First-principles data

When intermetallic MnFeCo₆ [Cmmm] is calculated with DFT-r2SCAN, the net magnetic moment μ is 2.16 Bohr magnetons per atom.
We ran DFT-r2SCAN on an ultrathin sheet of magnesium chloride (MgCl₂) (in-plane εxx = εyy = +1%) and found that its conduction band minimum below the vacuum level is 1.69 eV.